DFT results

At the GGA-PBEsol level, cubic intermetallic RhPdCuAl in F-43m shows a density of states within about 0.4 eV of the Fermi energy of 0.375 states/eV per atom. At the GGA-PBEsol level, nickel replacing tungsten in D019 WIr3 (on 1 of 6 sublattice sites) shows a density of states within about 0.4 eV of the Fermi energy of 0.677 states/eV per atom, a spin polarisation near the Fermi level of -6.50 %, a net spin magnetic moment per cell of 1.133 Bohr magnetons and a max. atomic spin moment ms of 0.559 Bohr magnetons. According to MS1, mercury replacing indium (site 6 of 7) in monoclinic ordered In0.875Al0.125P0.125Sb0.875 in Pm (7.14% Hg-doped) has a density of states within about 0.4 eV of the Fermi energy of 0.390 states/eV per atom. According to MS-B86bl, monoclinic ZrNbI6 (zirconium niobium iodide) in C2/m has a density of states within about 0.4 eV of the Fermi energy of 0.703 states/eV per atom. At the optB88-vdW level, orthorhombic Pd2Ge3 (palladium germanide) in Pnma shows a density of states within about 0.4 eV of the Fermi energy of 0.257 states/eV per atom. According to r2SCAN+SOC, hexagonal intermetallic BaPt4In6 in P-6m2 has a density of states within about 0.4 eV of the Fermi energy of 0.345 states/eV per atom. According to HSE, Mo substituting for Ti in TiNi4Cu in F-43m (1 in 4) has a density of states within about 0.4 eV of the Fermi energy of 0.490 states/eV per atom. According to r²SCAN, tetragonal Sr2Ir4CuSb3 (strontium iridium copper antimonide) in P-4m2 has a density of states within about 0.4 eV of the Fermi energy of 0.482 states/eV per atom. At the HSE level, a neutral selenium antisite on the scandium site in tetragonal YScSe2 (yttrium scandium selenide) in P4/mmm (32-atom supercell) shows a density of states within about 0.4 eV of the Fermi energy of 0.400 states/eV per atom. According to r²SCAN, hexagonal BaSi2 (barium disilicide) in P6/mmm has a density of states within about 0.4 eV of the Fermi energy of 0.517 states/eV per atom. At the MS-PBEl level, tetragonal Sc4HfN4 (scandium hafnium nitride) in I4/m shows a density of states within about 0.4 eV of the Fermi energy of 0.319 states/eV per atom. According to rev-vdW-DF2, triclinic Zr2Pd3Te10 (zirconium palladium telluride) in P-1 (remark: doubtful: the average over energy may be far from the value at the Fermi level itself, and can even change the other way) has a density of states within about 0.4 eV of the Fermi energy of 0.490 states/eV per atom. At the GGA-PBEsol level, NiAu2Sn4 in C2/m shows a density of states within about 0.4 eV of the Fermi energy of 0.433 states/eV per atom. According to HSE, a neutral vacant zirconium site in orthorhombic intermetallic ZrInSn in Cmcm (36-atom supercell) has a density of states within about 0.4 eV of the Fermi energy of 0.388 states/eV per atom. According to MS-PBEl, Sc3InO2 in Pmmn has a density of states within about 0.4 eV of the Fermi energy of 0.337 states/eV per atom. According to MS1, Te substituting for P (next to 3 Nb and 3 Ta) in TaNbMoP3 in P3m1 (1 in 12) has a density of states within about 0.4 eV of the Fermi energy of 0.370 states/eV per atom.